{"formula": "bare anatase TiO2(101)", "case": "surface Ti atom (bonded to 5 O, and to F of the adsorbate; 0.8 Å below the adsorbate-free surface's top heavy atom) beside intact adsorbed hexafluoroacetylacetone (enol), coverage 0.86 per nm²", "xc": "PBEsol ΔSCF on r²SCAN+rVV10 geometries", "remark": "its lab check passed, but had no case like this; at best metastable, as a reacted form is lower; less sure, as electrons probably drifted into a level that the hole pulls down; less sure for a transition metal in a compound", "titanium 2p3/2 core-electron binding energy shift (ΔCEBE) from the same level in the substrate [eV]": -0.19}
{"formula": "bare C54-TiSi2(001)", "case": "surface Ti atom (bonded to 8 Si, and to S of the adsorbate; 0.1 Å below the adsorbate-free surface's top heavy atom) beside adsorbed atomic S, coverage 0.64 per nm²", "xc": "PBEsol ΔSCF on r²SCAN+rVV10 geometries", "remark": "its lab check passed, but had no case like this; the thin slab distorts; the surface is metastable, as it has a lower form", "titanium 2p3/2 core-electron binding energy shift (ΔCEBE) from the same level in the substrate [eV]": 0.40}
{"formula": "clean TiN(100)", "case": "surface Ti atom (bonded to 5 N, and to F of the adsorbate; 0.1 Å below the adsorbate-free surface's top heavy atom; one of 2 alike) beside intact adsorbed CF2, adsorbate coverage of 0.86 per nm²", "xc": "r²SCAN ΔSCF on r²SCAN+rVV10 geometries", "remark": "its lab check passed, but had no case like this", "titanium 2p3/2 core-electron binding energy shift (ΔCEBE) from the same level in the substrate [eV]": 0.06, "initial-state contribution to the Ti 2p3/2 core-level shift relative to the substrate peak [eV]": 0.17, "final-state contribution to the Ti 2p3/2 core-level shift relative to the substrate peak [eV]": -0.11}